First-principles data

With r2SCAN+rVV10//rev-vdW-DF2, we obtain for Ru(C6H6)(chd)* → Ru(cyclo[CCHCHCHCHCH])(chd)* + H* on Ru(0001), CN precoverage 2.5 nm⁻² (1.59 nm² cell, chd: 1,3-cyclohexadiene) (remark: the same calculation in rev-vdW-DF2 missed its lab check on clean surfaces' barriers; an adsorbate's ring lies on the surface, and has nearly left its metal) an Ea,rev (from separately adsorbed products) of 3.70 eV.
Calculations on N2O* → NO* + N* on EtCp-precovered Mo(110) (2.3 EtCp/nm²) (in-plane cell area 1.75 nm²) with optB88-vdW//rev-vdW-DF2 (remark: the same calculation in rev-vdW-DF2 missed its lab check on clean surfaces' barriers) yield an Ea,rev (from separately adsorbed products) of 2.19 eV and a transition-state energy relative to the gas-phase reactant of -2.74 eV.
With rev-vdW-DF2, we obtain for the splitting of surface-bound SiHI2 into adsorbed SiI2 and one hydrogen adatom on the silicon-terminated (110) face of Mo3Si precovered with 14.8 fluorine atoms per square nanometer (in-plane cell area 1.35 nm²) (remark: this method missed its lab check on clean surfaces' barriers; the surface itself rearranges; the layer rearranges into a lower form than its reference; the layer has a lower arrangement that the search missed; the layer rearranges into a higher form than its reference, and a lower one may exist; may include a further rebuilding of the surface) an Ea,rev (from separately adsorbed products) of 0.86 eV.
Calculations on the formation of 2 NH2* from N2H4* on Ir(211) at a precoverage of 9.1 NH nm⁻² (in-plane cell area 1.09 nm²) with rev-vdW-DF2 (remark: this method missed its lab check on clean surfaces' barriers; the layer rearranges into a higher form than its reference, and a lower one may exist; the barrier may be too high, as the path starts above the reactants' lowest state; the saddle has no imaginary mode on a rigid slab; the barrier may be too low, as DFT didn't follow the whole path) yield an Ea,rev (from separately adsorbed products) of 2.01 eV.